Computed values

LDA gives Cu3SrBaO5 (Amm2, orthorhombic) an average DOS within approximately ±0.4 eV of the Fermi level of 0.327 states/eV per atom.
r²SCAN predicts that the (100) facet of GaNi2Ca2C (Immm, orthorhombic) (4.0 Å film) has an average DOS within approximately ±0.2 eV of the Fermi level of 1.087 states/eV per atom.
r2SCAN+SOC predicts that CuPdPtHf (I-4m2, tetragonal) has an average DOS within approximately ±0.2 eV of the Fermi level of 0.349 states/eV per atom and a ⟨vF⟩ of 5.712 10⁵ m/s.
DD-PBE0 gives Na incorporated on the Li sublattice (Na_Li) in TlLiCs2Cl6 (Fm-3m, cubic) (1 in 4) (remark: doubtful) a calculated largest energy gap near the Fermi level of 3.910 eV.
PBEsol predicts that the (10-10) facet of GaCuMn (P-62m, hexagonal) (8.1 Å film) has a γ_surf of 1.65 J/m^2.
PBEsol+D3(BJ) gives Si incorporated on the As sublattice (Si_As) (next to 1 Al and 3 Ga) in ordered Ga1.5Al0.5NAs (P3m1, trigonal) (1 in 8) an average DOS within approximately ±0.4 eV of the Fermi level of 0.151 states/eV per atom.
r²SCAN predicts that Zn incorporated on the Al sublattice (Zn_Al) (site 3 of 3) in Al3Ga4P4As3 (R3m, rhombohedral) (1 in 9) has an a of 3.916 Å, a c-axis length of 67.50 Å, a mean dopant-site bond length (CN = 4) of 2.421 Å and a relative variation of the volume per atom of -0.196 %.
BEEF-vdW gives N incorporated on the O sublattice (N_O) (next to 1 Ti) in potassium dititanate (C2/m, monoclinic) (1 in 20) a M_tot per cell of 1.001 Bohr magnetons and a highest spin moment of any atom of 0.547 Bohr magnetons.